WSi2 (space group I4/mmm), C atoms randomly occupying interstitial sites, concentration of 3.2 per 100 host sites
functional: PBEsol
remark: the interstitials may not be on their most stable site
crystallographic density Dx: 9.79 g/cm³
relative volume difference from the pristine crystal with the same number of sites (uncertain by 0.5 percentage points or more): 2.1 %

polar orthorhombic (Pca21) ZrO2 with N on 6.25% of the anion sites and compensating vacancies on 3.12% of the O sites, fully relaxed Zr32O58N4 supercell
functional: r2SCAN+rVV10
remark: the polar phase is strongly distorted; a more distorted form of the stress-free polar phase is lower
volumetric mass density: 5.970 g/cm³
effective polar optical phonon frequency: 290 cm^-1

polar orthorhombic (Pca21) ZrO2 with Al on 6.25% of the cation sites and compensating vacancies on 1.56% of the O sites, (001) film at -3% biaxial strain, one quasi-random Zr30Al2O63 cell
functional: r2SCAN+rVV10
volumetric mass density: 6.119 g/cm³
effective polar optical phonon frequency: 307 cm^-1

Ce-doped polar orthorhombic ZrO2 (Pca2₁) with Ce on 6.25% of cation sites, (001)-oriented film at +3% biaxial strain, single Zr30Ce2O64 special quasirandom structure
functional: r2SCAN+rVV10
volumetric mass density: 5.846 g/cm³
effective polar optical phonon frequency: 267 cm^-1

solid C2H8Br2Si2 (SMILES Br[SiH2]CC[SiH2]Br), molecular crystal of Pbca symmetry, primitive cell containing 4 formula units
functional: rev-vdW-DF2
mass per unit volume: 2.105 g/cm³
shortest cell axis length: 7.957 Å
intermediate unit cell dimension: 9.875 Å
greatest of the three unit-cell edge lengths: 9.960 Å
lowest optical phonon frequency at Γ: 27 cm^-1

Cr3Si (space group Pm-3n), random substitution of chromium by silicon, 6.2 defects per 100 lattice sites, i.e. 8% of the Cr sublattice
functional: PBEsol
crystallographic density Dx: 6.61 g/cm³
relative volume difference from the pristine crystal with the same number of sites (uncertain by 0.5 percentage points or more): 0.9 %

Ti-doped polar orthorhombic ZrO2 (Pca2₁) with Ti on 6.25% of cation sites, (111)-oriented film at 0% biaxial strain, single Zr30Ti2O64 special quasirandom structure
functional: r2SCAN+rVV10
volumetric mass density: 5.958 g/cm³
effective polar optical phonon frequency: 294 cm^-1

tetragonal polymorph of ZrO2 (P42/nmc) with germanium replacing 6.25% of the host cations, film constrained in plane to the (111) net of the polar phase, biaxially strained by +2%, own lowest-energy orientation, alloy modeled by one Zr30Ge2O64 SQS
functional: r2SCAN+rVV10
remark: the tetragonal cell is distorted, and is tetragonal only on average
volumetric mass density: 5.934 g/cm³
effective polar optical phonon frequency: 241 cm^-1

magnesium-doped ZrO2, monoclinic P21/c polymorph, 3.12% cation-site substitution, 1.56% of O sites vacant as compensation, film constrained in plane to the (001) net of the polar phase, biaxially strained by +2%, own lowest-energy orientation, alloy modeled by one Zr31MgO63 SQS
functional: r2SCAN+rVV10
volumetric mass density: 5.694 g/cm³
effective polar optical phonon frequency: 350 cm^-1

polar o-Hf0.5Zr0.5O2 with 18.8% of the cations replaced by Fe and 4.69% of the O sites left vacant as compensation, zero pressure, one Hf13Zr13Fe6O61 SQS
functional: r2SCAN+rVV10
remark: an electronic state is unsure
volumetric mass density: 7.598 g/cm³
effective polar optical phonon frequency: 297 cm^-1

Ru (space group P63/mmc), randomly placed Si atoms on Ru sites, 3.1 per 100 lattice sites
functional: PBEsol
crystallographic density Dx: 12.4 g/cm³
relative volume difference from the pristine crystal with the same number of sites (uncertain by 0.5 percentage points or more): -0.2 %

AlRh (space group Pm-3m), random substitution of rhodium by fluorine, 2.8 defects per 100 lattice sites, i.e. 6% of the Rh sublattice
functional: PBEsol
remark: many defects may have changed form on relaxing
crystallographic density Dx: 7.89 g/cm³
relative volume difference from the pristine crystal with the same number of sites (uncertain by 0.5 percentage points or more): 0.4 %

solid Al(iPr-guan)(NMe2)2, molecular solid, space group: P21/c, formula units per primitive cell: 4
functional: rev-vdW-DF2
mass per unit volume: 1.076 g/cm³
lattice repeat distance along the unique axis: 15.057 Å

Pt2Si (space group I4/mmm), site-exchange disorder, S_LRO = 0.75, versus 1 for the ordered crystal and 0 for random site occupancy
functional: PBEsol
remark: even the perfect host changes shape in PBEsol, so it may not keep this structure; the lattice partly rebuilt itself on relaxing; a cell changed shape, which a film might not allow
crystallographic density Dx: 14.9 g/cm³
relative volume difference from the pristine crystal with the same number of sites (uncertain by 0.5 percentage points or more): 2.0 %

CuAl2 (space group I4/mcm), randomly placed Al atoms on Cu sites, 6.2 per 100 lattice sites, or 19% of the Cu sites
functional: PBEsol
crystallographic density Dx: 4.10 g/cm³
relative volume difference from the pristine crystal with the same number of sites (uncertain by 0.5 percentage points or more): 3.2 %

wurtzite AlN with Zn on 25% of the cation sites and Si on 25% of the cation sites, stress-free, one quasi-random Al24Zn12Si12N48 cell
functional: r2SCAN+rVV10
volumetric mass density: 4.068 g/cm³
effective polar phonon frequency normal to the c axis: 621 cm^-1
effective frequency of polar phonons polarized along c: 596 cm^-1

polar o-ZrO2 with 6.25% of the cations replaced by Gd and 1.56% of the O sites left vacant as compensation, (001)-oriented film at +2% biaxial strain, single Zr30Gd2O63 special quasirandom structure
functional: r2SCAN+rVV10
volumetric mass density: 5.958 g/cm³
effective polar optical phonon frequency: 273 cm^-1

ZnO (wurtzite), (0001) film, εxx = εyy = 0%
functional: r2SCAN+rVV10
volumetric mass density: 5.772 g/cm³
effective polar phonon frequency normal to the c axis: 405 cm^-1
effective frequency of polar phonons polarized along c: 384 cm^-1

wurtzite Zn0.67Mg0.33O with lanthanum substituted on 8.33% of cation sites and a compensating cation-vacancy concentration of 4.17% of cation sites, zero pressure, one Zn26Mg16La4O48 SQS
functional: r2SCAN+rVV10
volumetric mass density: 4.875 g/cm³
effective polar phonon frequency normal to the c axis: 321 cm^-1
effective frequency of polar phonons polarized along c: 321 cm^-1

Ti-doped polar orthorhombic HfO2 (Pca2₁) with Ti on 3.12% of cation sites, zero pressure, one Hf31TiO64 SQS
functional: r2SCAN+rVV10
volumetric mass density: 10.400 g/cm³
effective polar optical phonon frequency: 306 cm^-1

wurtzite AlN with zirconium substituted on 18.8% of cation sites and a compensating cation-vacancy concentration of 6.25% of cation sites, zero pressure, one Al36Zr9N48 SQS
functional: r2SCAN+rVV10
volumetric mass density: 3.823 g/cm³
effective polar phonon frequency normal to the c axis: 607 cm^-1
effective frequency of polar phonons polarized along c: 429 cm^-1

monoclinic (P21/c) ZrO2 with Ge on 12.5% of the cation sites, with the dopants clustered on neighbouring sites, stress-free, Zr28Ge4O64 cell
functional: r2SCAN+rVV10
remark: the monoclinic phase is strongly distorted
volumetric mass density: 5.830 g/cm³
effective polar optical phonon frequency: 338 cm^-1

Rh (space group Fm-3m), random substitution of rhodium by aluminum, concentration of 12.0 per 100 host sites
functional: PBEsol
crystallographic density Dx: 11.6 g/cm³
relative volume difference from the pristine crystal with the same number of sites (uncertain by 0.5 percentage points or more): 0.2 %

amorphous phase of WC, quenched from the melt
functional: PBEsol
remark: some light atoms bonded to each other; a learned potential made the glass
density d: 14.4 g/cm³
volume change from the P-6m2 crystal with as many atoms (uncertain by 0.5 points or more): 9.6 %

strontium-doped Hf0.5Zr0.5O2, monoclinic P21/c polymorph, 3.12% cation-site substitution, 1.56% of O sites vacant as compensation, film constrained in plane to the (111) net of the polar phase, biaxially strained by +3%, own lowest-energy orientation, alloy modeled by one Zr16Hf15SrO63 SQS
functional: r2SCAN+rVV10
volumetric mass density: 7.926 g/cm³
effective polar optical phonon frequency: 331 cm^-1

solid Mo(C6H9)(C5H5)(CO)2 (C6H9 has SMILES C1=CCCC[CH-]1), molecular crystal, space group P21/c, Z = 4 in the primitive cell, hypothetical structure based on the Cr analogue
functional: rev-vdW-DF2
mass per unit volume: 1.739 g/cm³
lattice repeat distance along the unique axis: 7.508 Å

Be,O-codoped wurtzite AlN with 8.33% of the cation sites occupied by Be and 8.33% of the anion sites by O, zero pressure, one Al44Be4N44O4 SQS
functional: r2SCAN+rVV10
volumetric mass density: 3.231 g/cm³
effective polar phonon frequency normal to the c axis: 657 cm^-1
effective frequency of polar phonons polarized along c: 614 cm^-1

tetragonal P42/nmc ZrO2 with La substituting 6.25% of the cation sites and charge-compensating vacancies on 1.56% of the O sites, film constrained in plane to the (111) net of the polar phase, biaxially strained by +1%, own lowest-energy orientation, alloy modeled by one Zr30La2O63 SQS
functional: r2SCAN+rVV10
volumetric mass density: 6.028 g/cm³
effective polar optical phonon frequency: 209 cm^-1

solid Zr(C5Me5)(C7H15N2)(Me)2 (C7H15N2 has SMILES CCN=C[N-]C(C)(C)C), ordered model of a disordered molecular solid, P21/c symmetry, primitive-cell Z = 4
functional: rev-vdW-DF2
mass per unit volume: 1.310 g/cm³
lattice repeat distance along the unique axis: 11.533 Å

polar o-HfO2 with 3.12% of the cations replaced by Sr and 1.56% of the O sites left vacant as compensation, (111)-oriented film at -2% biaxial strain, single Hf31SrO63 special quasirandom structure
functional: r2SCAN+rVV10
volumetric mass density: 10.561 g/cm³
effective polar optical phonon frequency: 319 cm^-1

tetragonal P42/nmc ZrO2 with Ca substituting 3.12% of the cation sites and charge-compensating vacancies on 1.56% of the O sites, film constrained in plane to the (001) net of the polar phase, biaxially strained by -2%, own lowest-energy orientation, alloy modeled by one Zr31CaO63 SQS
functional: r2SCAN+rVV10
volumetric mass density: 6.116 g/cm³
effective polar optical phonon frequency: 244 cm^-1

solid Ga2(C8H18As)2(Et)4 (C8H18As has SMILES CC(C)(C)[As-]C(C)(C)C), molecular crystal, space group P2/c, Z = 2 in the primitive cell, hypothetical structure based on the In analogue
functional: rev-vdW-DF2
mass per unit volume: 1.446 g/cm³
lattice repeat distance along the unique axis: 11.521 Å
lowest optical phonon frequency at Γ: 17 cm^-1